Simulation summary

DFT-PBEsol predicts that Zn₆SSe₄Te (space group P3m1) has a C13 of 36.80 GPa, a C33 of 122.9 GPa, a C44 of 22.94 GPa, a Poisson's ratio (Hill) of 0.308, a longitudinal sound velocity vl (polycrystalline) of 4.353 km/s and a polycrystalline shear wave velocity of 2.293 km/s. DFT-PBEsol gives CaY₂GeO₆ (space group R3̄) a C13 of 43.80 GPa, a C33 of 191.9 GPa, a C44 of 49.82 GPa, a Poisson's ratio (Hill) of 0.273, a longitudinal sound velocity vl (polycrystalline) of 6.318 km/s and a polycrystalline shear wave velocity of 3.532 km/s. DFT (LDA) predicts that CsNaZn₂P₂ (space group P4mm) has a C13 of 14.29 GPa, a C33 of 36.15 GPa, a C44 of 3.96 GPa and a Poisson's ratio (Hill) of 0.318. DFT-PBEsol gives Sc₄Ga₃N₇ (space group R3̄m) a C13 of 96.25 GPa, a C33 of 456.4 GPa, a C44 of 119.2 GPa, a Poisson's ratio (Hill) of 0.238, a longitudinal sound velocity vl (polycrystalline) of 8.485 km/s and a polycrystalline shear wave velocity of 4.975 km/s. DFT-PBEsol predicts that ScPtPdZn (space group I4̄m2) has a C13 of 141.9 GPa, a C33 of 213.4 GPa, a C44 of 80.25 GPa, a Poisson's ratio (Hill) of 0.338, a longitudinal sound velocity vl (polycrystalline) of 4.616 km/s and a polycrystalline shear wave velocity of 2.282 km/s. DFT (LDA) predicts that YTlSTe (space group R3m) has a C13 of 29.66 GPa, a C33 of 61.67 GPa, a C44 of 19.01 GPa, a Poisson's ratio (Hill) of 0.297, a longitudinal sound velocity vl (polycrystalline) of 3.225 km/s and a polycrystalline shear wave velocity of 1.733 km/s. DFT (LDA) predicts that BaIrGe2 (space group R-3m) has a C13 of 61.32 GPa, a C33 of 108.7 GPa, a C44 of 50.93 GPa, a Poisson's ratio (Hill) of 0.337, a longitudinal sound velocity vl (polycrystalline) of 3.943 km/s and a polycrystalline shear wave velocity of 1.957 km/s. DFT-PBEsol predicts that NaSbTe₂ (space group R3m) has a C13 of 18.66 GPa, a C33 of 52.67 GPa, a C44 of 10.37 GPa, a Poisson's ratio (Hill) of 0.305, a longitudinal sound velocity vl (polycrystalline) of 3.082 km/s and a polycrystalline shear wave velocity of 1.634 km/s.